A 2D sheet of Bi2 Ge1 Te4 (R-3m) (1L) was studied in HSEsol, where its CBM depth below vacuum equals 4.2 eV.